First-principles data

Task: estimate the GGA-PBEsol result for Li3AgGe2O6 (P21).
Answer: mean electronic relative permittivity 3.674 and long-wavelength refractive index (mean over directions) 1.917